First-principles data

ZnMoO₄ (zinc molybdate) in P-1, electron transport | r2SCAN + spin-orbit coupling (remark: The electrons are so heavy that they may hop rather than move in bands, which the calculation assumes) | peak thermoelectric power factor per relaxation time at 900 K 6.9 ×10¹⁰ W/(m K² s)
Ca3Ni8In4 in P63mc | DFT-r2SCAN | spectral width of the hyperbolic regime 0.00 eV
Ir₂NiPt in Pmm2 | DFT-r2SCAN | Curie–Weiss θ 51 K
Pr2Mn3Sb4S12 in P-1 | DFT-r2SCAN | Néel temperature TN with the 4f magnetic moments neglected 58 K
BaSnS2 in P21/c | r2SCAN + spin-orbit coupling | intrinsic σ/τ at 900 K 2.5e-05 ×10¹⁸ per Ω m s
I₄LiPu in P2/m | r2SCAN+rVV10 | convex hull distance ΔE_hull 20 meV atom⁻¹
Ba₃PS in P2₁/m | DFT-HSE06 | calculated direct band gap 0.81 eV
Ni8Pd2Cu in P-1 | r2SCAN + spin-orbit coupling | magnetocrystalline anisotropy field μ₀H_A 1.0 T
Fe₅MoTa₆ in Cmmm | r2SCAN + spin-orbit coupling | E_MAE 1.8 meV per magnetic atom
epsilon-silver vanadium oxide | DFT-r2SCAN | rms displacement of Ag along the a axis at 298 K 0.118 Å | rms displacement of Ag along the b axis at 298 K 0.101 Å | Ag c-axis RMS displacement at 298 K 0.115 Å | rms displacement of V along the a axis at 298 K 0.088 Å | rms displacement of V along the b axis at 298 K 0.066 Å | V c-axis RMS displacement at 298 K 0.078 Å
AuPdPtY in Pmmm | DFT-r2SCAN | Pt-site Vzz -14.4 ×10²¹ V/m² | η of the EFG at Pt 0.26 | Au-site Vzz -12.3 ×10²¹ V/m² | η of the EFG at Au 0.96 | magnitude of CQ(Au) 163 MHz | highest NQR transition frequency for Au 93.0 MHz
YAuAl3 in I4mm, 197Au Mössbauer spectrum | DFT-r2SCAN | Au Mössbauer ΔEQ -0.43 mm/s | Au-site Vzz -4.10 ×10²¹ V/m² | η of the EFG at Au 0.00
AlMnW in I4mm | DFT-r2SCAN | modulus of the Mn atomic spin moment with SO coupling 0.56 μ_B
AgAsIn₂S₂ in I-4m2, Mn_{In} | DD-RSH-CAM | charge-state transition level (0/−) referenced to the VBM 0.22 eV | charge-state transition level (0/−) under the CBM 0.78 eV
glassy indium-tellurium-sulfur (13 at.% In, 21 at.% Te and 66 at.% S) | r2SCAN+rVV10 | per-atom formation energy -0.118 eV/atom
B₆Lu₂Os in Pbam, 189Os Mössbauer resonance | DFT-r2SCAN | Os Mössbauer isomer shift with respect to the ¹⁸⁹Ir source 0.00 mm/s | Os quadrupole interaction eQV_zz 4.62 mm/s | Os-site Vzz 6.49 ×10²¹ V/m² | η of the EFG at Os 0.80
amorphous Ti0.9Mg0.1O1.9 on 4H-SiC | DFT-r2SCAN (remark: a learned potential made the glass) | ρ (insulator) 3.285 g cm⁻³ | insulator's high-frequency relative permittivity ε∞ 4.474
Hf₅IrNi₂ in I4/mcm | DFT-r2SCAN | Ir-site Vzz -2.74 ×10²¹ V/m² | η of the EFG at Ir 0.00
C₃Na₃O₉Y in Ama2 | DFT-r2SCAN | single-axis rms displacement u_rms (Na, 0 K) 0.066 Å | single-axis rms displacement u_rms (Y, 0 K) 0.036 Å | single-axis rms displacement u_rms (C, 0 K) 0.053 Å | single-axis rms displacement u_rms (O, 0 K) 0.065 Å
AsCdPSn in Cc | r2SCAN+rVV10 and r2SCAN | hole polaron effective mass 0.22 m0
AgAlGeSe₄ in I-4 | r2SCAN+rVV10 | single-axis rms displacement u_rms (Ag, 0 K) 0.052 Å | single-axis rms displacement u_rms (Al, 0 K) 0.053 Å | single-axis rms displacement u_rms (Ge, 0 K) 0.043 Å | single-axis rms displacement u_rms (Se, 0 K) 0.046 Å
K₂MnSe₂ in Ibam | r2SCAN + spin-orbit coupling | MAE per unit volume 0.0035 MJ/m³ | E_MAE 0.0032 meV per magnetic atom
MnMo₅ in Cmmm | r2SCAN + spin-orbit coupling | Mn orbital magnetic moment (spin quantization axis along a) 0.027 μ_B | Mn orbital moment for magnetization along the b axis 0.022 μ_B
Ba2ZnO3 in C2/c, Li on Zn's site, in the growth that favours it most | r2SCAN with HSE06 band edges | defect formation energy at mid-gap -0.50 eV